First-principles data

* amorphous Ga-Zn oxide (Ga:Zn = 5:1), metal with a share of the trapped electrons at interstitial H (charge -1; with two electrons trapped on metals): LAK ΔSCF on r2SCAN geometries (remark: not checked against measurements; a learned potential made the glass; without the cell's charged background, about 0.2 eV higher per unit of positive charge; some sites may ionize in a larger cell; some sites aren't minima in HSE06; most sites include a lasting rearrangement of the glass) avg. ΔBE(Ga 2p) (57 Ga sites, vs. mean Ga BE of the defect-free film) -0.54 eV, Ga 2p XPS binding-energy shift from the element's average in the defect-free film (lowest of 57 sites occupied by Ga) -1.29 eV, Ga 2p core-level binding energy shift relative to the Ga average in the defect-free film (maximum over 57 sites where the atom is Ga) 0.08 eV, site-averaged Ga 2p CLS in 3-fold oxygen coordination (49 sites, site BE minus mean Ga BE in the defect-free film) -0.53 eV, site-averaged Ga 2p CLS in 4-fold oxygen coordination (8 sites, site BE minus mean Ga BE in the defect-free film) -0.56 eV
* pseudomorphic Al<sub>0.25</sub>Ga<sub>0.75</sub>N layer on a GaN(0001) substrate, Ga atom (bonded to 3 N at 1.95 to 2.00 Å; 1.9 Å from the defect's centre; 6.3 Å into the GaN from the interface at the Ga face (0001) of GaN) at an N vacancy (charge 0; spin moment 1 μB; 6.2 Å into the GaN from the interface at the N face (000-1) of GaN) in a stack: r2SCAN ΔSCF on HSE06 geometries (remark: atoms' shifts narrowly missed their lab check; one small model of the interface; the alloy is an ordered stand-in; the mean of any spin-split line; includes a move of the unpaired electrons, which photoemission may not show) Ga 2p XPS peak shift towards higher binding energy from the mean peak position inside defect-free GaN -0.26 eV
* amorphous indium gallium oxide with an atomic In:Ga ratio of 2:1, Ga atom (with a share of the trapped electrons; neighbours O at 1.91, 2.01, 2.09 and 2.29 Å; nearest metal Ga at 2.92 Å; 1.55 Å from the defect) at an O vacancy (charge 0; the missing O was bonded to 2 In and 2 Ga; nearest metals Ga at 1.6 Å, In at 2.1 Å, Ga at 2.2 Å, In at 2.4 Å and Ga at 3.4 Å): r2SCAN ΔSCF (remark: not checked against measurements; a learned potential made the glass; the structure isn't a minimum in HSE06) gallium 2p core-level binding energy minus its mean value in the film without defects -0.50 eV
* a-Al<sub>2</sub>O<sub>3</sub>/a-InGaZnO<sub>4</sub> stack, Ga atom (bonded to 3 O at 1.77 to 1.80 Å and 1 S at 2.28 Å; bonded to the added S; 1.0 Å into the amorphous InGaZnO4 from the interface) at an O vacancy with added S (charge +2; 1.6 Å into the amorphous InGaZnO4 from the interface) in a stack: PBEsol ΔSCF on HSE06 geometries (remark: atoms' shifts narrowly missed their lab check; one small model of the interface) Ga 2p BE shift (reference: mean peak position inside the amorphous InGaZnO<sub>4</sub>, defect absent) 0.19 eV, Ga 2p ΔBE (initial-state part, ref. mean BE inside a-InGaZnO<sub>4</sub> without the defect) 0.32 eV, ΔBE(Ga 2p), final-state component, w.r.t. avg. BE inside defect-free a-InGaZnO<sub>4</sub> -0.13 eV
* amorphous indium gallium oxide with an atomic In:Ga ratio of 1:5, Ga atom (neighbours O at 1.79, 1.83, 1.84 and 1.86 Å; nearest metal Ga at 2.71 Å; 2.2 Å from the defect) at an O vacancy (charge +2; the missing O was bonded to 1 In and 2 Ga; nearest metals Ga at 2.2 Å, Ga at 2.4 Å, Ga at 2.8 Å, Ga at 2.8 Å and In at 2.9 Å): HSE06 ΔSCF on r2SCAN geometries (remark: not checked against measurements; a learned potential made the glass; without the cell's charged background, about 0.2 eV higher per unit of positive charge) gallium 2p core-level binding energy minus its mean value in the film without defects 0.10 eV
* amorphous Ga-Zn oxide (Ga:Zn = 1:2), Ga atom (with a share of the trapped electrons; neighbours O at 1.86, 1.93 and 2.00 Å; nearest metal Zn at 2.60 Å; 1.72 Å from the defect) at an O vacancy (charge 0; the missing O was bonded to 1 Ga and 3 Zn; nearest metals Zn at 1.5 Å, Ga at 1.7 Å, Zn at 2.2 Å, Zn at 2.2 Å and Zn at 3.3 Å): r2SCAN ΔSCF (remark: not checked against measurements; a learned potential made the glass) gallium 2p core-level binding energy minus its mean value in the film without defects -0.36 eV
* amorphous In-Ga-Zn oxide (In:Ga:Zn = 3:1:1), random atom, defect-free: HSE06 ΔSCF on r2SCAN geometries (remark: not checked against measurements; a learned potential made the glass) Ga 2p XPS binding-energy shift from the element's mean in the defect-free film (16-site average) -0.03 eV, Ga 2p binding energy minus its mean over Ga atoms in the defect-free film, lowest of 16 sites -0.36 eV, Ga 2p core-level shift (CLS) from the mean Ga 2p BE of the defect-free film, maximum across 16 sites 0.51 eV, 1σ spread of the Ga 2p core-level binding-energy shift over 16 sites 0.24 eV, site-averaged Ga 2p CLS in 4-fold oxygen coordination (10 sites, site BE minus mean Ga BE in the defect-free film) 0.01 eV, site-averaged Ga 2p CLS in 5-fold oxygen coordination (6 sites, site BE minus mean Ga BE in the defect-free film) -0.09 eV
* amorphous indium gallium oxide with an atomic In:Ga ratio of 1:1, Ga atom (with a share of the trapped electrons; neighbours O at 1.86, 1.89 and 1.95 Å; nearest metal In at 2.95 Å; 1.62 Å from the defect) at an O vacancy (charge 0; the missing O was bonded to 2 In and 1 Ga; nearest metals Ga at 1.6 Å, In at 2.0 Å, In at 2.3 Å, In at 3.6 Å and In at 3.7 Å): LAK ΔSCF on r2SCAN geometries (remark: not checked against measurements; a learned potential made the glass) gallium 2p core-level binding energy minus its mean value in the film without defects -0.43 eV
* amorphous In-Ga-Zn oxide (In:Ga:Zn = 4:1:1), Ga atom (with a share of the trapped electrons; neighbours O at 1.85, 1.87 and 1.90 Å; nearest metal In at 2.79 Å; 1.66 Å from the defect) at an O vacancy with one H 3.7 Å away (charge -1; as H on metal; the missing O was bonded to 4 In; the metals nearest to the vacant site are Ga at 1.7 Å, In at 1.7 Å, In at 1.8 Å, In at 3.2 Å and Zn at 3.6 Å): r2SCAN ΔSCF (remark: not checked against measurements; a learned potential made the glass; it may ionize in a larger cell; metals trap two of the electrons, and in HSE06 such forms are almost never as stable as charge +1; without the cell's charged background, about 0.2 eV higher per unit of positive charge) gallium 2p core-level binding energy minus its mean value in the film without defects -0.64 eV
* amorphous HfO2 on amorphous InGa3Zn2O8, Ga atom (bonded to 3 O at 1.80 to 1.95 Å and 1 N at 1.92 Å; bonded to the added N; 1.9 Å into the amorphous InGa3Zn2O8 from the interface) at an O vacancy with 2 N in place of 2 O beside it (charge +6; 0.5 Å into the amorphous InGa3Zn2O8 from the interface) in a stack: PBEsol ΔSCF on HSE06 geometries (remark: atoms' shifts narrowly missed their lab check; one small model of the interface; includes a wider rearrangement of the stack; an unsure alignment; atoms move off their sites; the defect has rebonded away from its first site) ΔBE (Ga 2p, same atom, with defect minus without) 1.16 eV, Ga 2p ΔBE, initial-state part (with defect minus without, same atom) 1.32 eV, ΔE<sub>B</sub>^final(Ga 2p), screening term only, vs. the same atom without the defect -0.16 eV
* β-Ga<sub>2</sub>O<sub>3</sub> in C2/m, C<sub>O</sub>–Li<sub>i</sub>, charge -1, on the O site with 4 Ga at 1.87 to 2.07 Å, atom: Ga with 5 O at 1.92 to 2.20 Å, 1 C at 1.97 Å and 1 Li at 2.25 Å, 2.0 Å from the defect: r2SCAN ΔSCF (remark: such values missed their lab check, which had only other elements) Ga 2p BE shift referenced to the same crystallographic site in the pristine host -0.91 eV, Ga 2p binding energy minus its site-averaged value in the defect-free lattice -0.96 eV, initial-state component of the gallium 2p XPS chemical shift, referenced to the same crystallographic site in the defect-free host -0.57 eV, core-hole screening component of the gallium 2p XPS chemical shift vs. the same crystallographic site in the defect-free crystal -0.34 eV
* zinc-blende GaAs in F-43m, Te on As's site next to interstitial H, charge 0, atom: Ga with 1 H at 1.62 Å and 3 As at 2.43 Å, 1.6 Å from the defect: r2SCAN ΔSCF (remark: such values missed their lab check, which had only other elements; one k-point can split like atoms by about 0.3 eV) E<sub>B</sub>(Ga 2p) − E<sub>B</sub>(Ga 2p, perfect crystal) -0.45 eV, Ga 2p initial-state CLS vs. defect-free bulk -0.43 eV, final-state contribution to the Ga 2p core-level shift relative to the perfect crystal -0.02 eV
* GaN/SiO<sub>2</sub> heterostructure formed on the polar surfaces of GaN, Ga atom (bonded to 3 N at 1.90 to 1.91 Å and 1 S at 2.25 Å; bonded to the added S; 1.5 Å into the GaN from the interface at the N face (000-1) of GaN) at an N dangling bond (backed by three Ga) with S in place of the N (charge 0; 0.4 Å into the GaN from the interface at the N face (000-1) of GaN) in a stack: r2SCAN ΔSCF on HSE06 geometries (remark: atoms' shifts narrowly missed their lab check; one small model of the interface) Ga 2p XPS peak shift towards higher binding energy from the mean peak position inside defect-free GaN 0.06 eV
* amorphous mixed oxide of indium, gallium and zinc in the atomic proportions 1:4:1, Ga atom (neighbours O at 1.89, 1.93, 2.02 and 2.05 Å; H at 1.56 Å; nearest metal Ga at 3.01 Å; 1.56 Å from the defect) at interstitial H (charge -1; as H on metal; nearest metals Ga at 1.6 Å, Zn at 2.7 Å, Ga at 3.1 Å, Ga at 3.2 Å and Zn at 3.3 Å): LAK ΔSCF on r2SCAN geometries (remark: not checked against measurements; a learned potential made the glass; usually not the lowest form at this charge; without the cell's charged background, about 0.2 eV higher per unit of positive charge) gallium 2p core-level binding energy minus its mean value in the film without defects -0.72 eV
* amorphous mixed oxide of indium, gallium and zinc in the atomic proportions 1:3:6, metal with a share of the trapped electrons at an O vacancy (charge 0): r2SCAN ΔSCF (remark: not checked against measurements; a learned potential made the glass; some sites may ionize in a larger cell; some sites include a lasting rearrangement of the glass) avg. ΔBE(Ga 2p) (31 Ga sites, vs. mean Ga BE of the defect-free film) -0.33 eV, Ga 2p XPS binding-energy shift from the element's average in the defect-free film (lowest of 31 sites occupied by Ga) -0.91 eV, Ga 2p core-level binding energy shift relative to the Ga average in the defect-free film (maximum over 31 sites where the atom is Ga) 0.69 eV, dispersion (1 s.d.) of gallium 2p core-level shifts among the 31 such sites occupied by gallium 0.34 eV, avg. ΔBE(Zn 2p) (24 Zn sites, vs. mean Zn BE of the defect-free film) 0.07 eV, Zn 2p XPS binding-energy shift from the element's average in the defect-free film (lowest of 24 sites occupied by Zn) -0.51 eV
* amorphous indium gallium oxide with an atomic In:Ga ratio of 3:1, Ga atom (with a share of the trapped electrons; neighbours O at 1.85, 1.88 and 1.95 Å; nearest metal In at 2.96 Å; 3.04 Å from the defect) at interstitial H (charge -1; as a hydroxyl; nearest metals Ga at 2.3 Å, In at 2.6 Å, In at 2.8 Å, Ga at 3.0 Å and In at 3.3 Å): r2SCAN ΔSCF (remark: not checked against measurements; a learned potential made the glass; the structure isn't a minimum in HSE06; it may ionize in a larger cell; metals trap two of the electrons, and in HSE06 such forms are almost never as stable as charge +1; includes a lasting rearrangement of the glass; without the cell's charged background, about 0.2 eV higher per unit of positive charge) gallium 2p core-level binding energy minus its mean value in the film without defects -0.79 eV
* amorphous In-Ga-Zn oxide (In:Ga:Zn = 3:2:1), Ga atom (neighbours O at 1.80, 1.88 and 2.01 Å; H at 1.57 Å; nearest metal In at 3.18 Å; 1.57 Å from the defect) at an O vacancy holding one H (charge -1; as H on metal; the missing O was bonded to 1 In, 1 Ga and 2 Zn; nearest metals Ga at 1.8 Å, Zn at 2.1 Å, In at 2.4 Å, Zn at 2.7 Å and Ga at 3.2 Å): HSE06 ΔSCF on r2SCAN geometries (remark: not checked against measurements; a learned potential made the glass; it may ionize in a larger cell; metals trap two of the electrons, and in HSE06 such forms are almost never as stable as charge +1; without the cell's charged background, about 0.2 eV higher per unit of positive charge) gallium 2p core-level binding energy minus its mean value in the film without defects 0.31 eV
* amorphous In-Ga-Zn oxide (In:Ga:Zn = 1:3:2), Ga atom (with a share of the trapped electrons; neighbours O at 1.82, 1.86 and 2.05 Å; nearest metal In at 2.57 Å; 2.34 Å from the defect) at interstitial H (charge -1; as a hydroxyl; nearest metals Ga at 2.3 Å, Zn at 2.4 Å, Zn at 2.7 Å, In at 2.8 Å and Ga at 2.8 Å): HSE06 ΔSCF on r2SCAN geometries (remark: not checked against measurements; a learned potential made the glass; metals trap two of the electrons, and in HSE06 such forms are almost never as stable as charge +1; includes a lasting rearrangement of the glass; without the cell's charged background, about 0.2 eV higher per unit of positive charge) gallium 2p core-level binding energy minus its mean value in the film without defects -0.22 eV
* a-HfO<sub>2</sub>/a-InGaZnO<sub>4</sub> stack, Ga atom (bonded to 5 O at 1.85 to 2.09 Å; 2.2 Å from the defect's centre; 3.2 Å into the amorphous InGaZnO4 from the interface) at interstitial H (charge +1; 1.0 Å into the amorphous InGaZnO4 from the interface) in a stack: HSE06 ΔSCF (remark: atoms' shifts narrowly missed their lab check; one small model of the interface) ΔBE (Ga 2p, same atom, with defect minus without) 0.72 eV
* amorphous mixed oxide of indium, gallium and zinc in the atomic proportions 10:1:1, Ga atom (neighbours O at 1.80, 1.82, 1.84 and 1.94 Å; nearest metal In at 3.01 Å; 2.23 Å from the defect) at an O vacancy (charge +2; the missing O was bonded to 3 In and 1 Ga; nearest metals Ga at 2.2 Å, In at 2.3 Å, In at 2.8 Å and Ga at 3.9 Å): HSE06 ΔSCF on r2SCAN geometries (remark: not checked against measurements; a learned potential made the glass; includes a lasting rearrangement of the glass; without the cell's charged background, about 0.2 eV higher per unit of positive charge) gallium 2p core-level binding energy minus its mean value in the film without defects 0.39 eV
* amorphous indium gallium oxide with an atomic In:Ga ratio of 1:2, Ga atom (neighbours O at 1.85, 1.85, 1.85 and 1.87 Å; nearest metal Ga at 2.94 Å; 2.57 Å from the defect) at an O vacancy (charge +2; the missing O was bonded to 3 Ga; nearest metals Ga at 2.2 Å, Ga at 2.6 Å, Ga at 2.6 Å, Ga at 3.1 Å and Ga at 3.2 Å): HSE06 ΔSCF on r2SCAN geometries (remark: not checked against measurements; a learned potential made the glass; includes a lasting rearrangement of the glass; without the cell's charged background, about 0.2 eV higher per unit of positive charge) gallium 2p core-level binding energy minus its mean value in the film without defects 0.59 eV
* amorphous gallium zinc oxide with an atomic Ga:Zn ratio of 1:1, Ga atom (with a share of the trapped electrons; neighbours O at 1.93, 1.93 and 1.96 Å; nearest metal Zn at 2.38 Å; 4.32 Å from the defect) at interstitial H (charge -1; as a hydroxyl; nearest metals Ga at 2.3 Å, Zn at 2.4 Å, Zn at 2.6 Å, Zn at 2.7 Å and Zn at 2.9 Å): r2SCAN ΔSCF (remark: not checked against measurements; a learned potential made the glass; metals trap two of the electrons; without the cell's charged background, about 0.2 eV higher per unit of positive charge) gallium 2p core-level binding energy minus its mean value in the film without defects -0.51 eV
* amorphous gallium zinc oxide with an atomic Ga:Zn ratio of 2:1, Ga atom (with a share of the trapped electrons; neighbours O at 1.90, 1.98, 2.03 and 2.18 Å; nearest metal Ga at 2.53 Å; 1.55 Å from the defect) at an O vacancy with one H 2.6 Å away (charge -1; as H on metal; the missing O was bonded to 3 Ga; the metals nearest to the vacant site are Ga at 1.4 Å, Ga at 1.6 Å, Ga at 2.2 Å, Ga at 3.4 Å and Zn at 3.4 Å): r2SCAN ΔSCF (remark: not checked against measurements; a learned potential made the glass; metals trap two of the electrons; without the cell's charged background, about 0.2 eV higher per unit of positive charge) gallium 2p core-level binding energy minus its mean value in the film without defects -0.43 eV
* wurtzite GaN in P63mc, Ca on Ga's site next to a vacancy of N, charge +2, atom: Ga with 3 N at 1.86 to 1.87 Å, 2.4 Å from the defect: r2SCAN ΔSCF (remark: such values missed their lab check, which had only other elements) E<sub>B</sub>(Ga 2p) − E<sub>B</sub>(Ga 2p, perfect crystal) 1.66 eV, Ga 2p initial-state CLS vs. defect-free bulk 1.87 eV, final-state contribution to the Ga 2p core-level shift relative to the perfect crystal -0.21 eV
* amorphous Al2O3 on amorphous In3GaZn2O8, Ga atom (bonded to 3 O at 1.78 to 1.81 Å and 1 F at 1.90 Å; bonded to the added F; 0.9 Å into the amorphous In3GaZn2O8 from the interface) at an O vacancy with added F (charge +1; 1.2 Å into the amorphous In3GaZn2O8 from the interface) in a stack: r2SCAN ΔSCF on HSE06 geometries (remark: atoms' shifts narrowly missed their lab check; one small model of the interface) ΔBE (Ga 2p, same atom, with defect minus without) 0.88 eV
* amorphous mixed oxide of indium, gallium and zinc in the atomic proportions 1:2:1, Ga atom (with a share of the trapped electrons; neighbours O at 1.86, 1.87 and 1.92 Å; nearest metal In at 2.64 Å; 1.7 Å from the defect) at an O vacancy (charge 0; the missing O was bonded to 1 In, 1 Ga and 1 Zn; nearest metals In at 1.3 Å, Ga at 1.7 Å, Zn at 3.2 Å, In at 3.4 Å and Zn at 3.5 Å): r2SCAN ΔSCF (remark: not checked against measurements; a learned potential made the glass; includes a lasting rearrangement of the glass) gallium 2p core-level binding energy minus its mean value in the film without defects 0.11 eV
* amorphous mixed oxide of indium, gallium and zinc in the atomic proportions 2:3:1, Ga atom (neighbours O at 1.80, 1.87, 1.87 and 1.91 Å; nearest metal Ga at 3.13 Å), defect-free quenched configuration #4: HSE06 ΔSCF on r2SCAN geometries (remark: not checked against measurements; a learned potential made the glass) gallium 2p core-level binding energy minus its mean value in the film without defects 0.39 eV
* amorphous gallium zinc oxide with an atomic Ga:Zn ratio of 1:5, Ga atom (neighbours O at 1.87, 1.90, 1.91, 1.92 and 2.30 Å; nearest metal Zn at 2.75 Å), defect-free quenched configuration #7: HSE06 ΔSCF on r2SCAN geometries (remark: not checked against measurements; a learned potential made the glass) gallium 2p core-level binding energy minus its mean value in the film without defects 0.18 eV